| formula | space group | system | method | result |
|---|---|---|---|---|
| Sc5Ir3 | No. 2 | Hf substitutional on Sc (site 2 of 3), 1 in 20 | r2SCAN | energy of substitution 0.21 eV |
| HfAuZn4 | No. 65 | - | r2SCAN | D(E) averaged from about 0.4 eV below to about 0.4 eV above EF 0.335 states/eV per atom |
| ordered Sc2Te0.25Se0.75 | No. 38 | - | PBEsol | atomic volume 19.6 Å³/atom |
| 1T-PdTe2 | - | Co substitutional on Pd, 1 in 9 | HSE06 | energy of substitution 0.63 eV |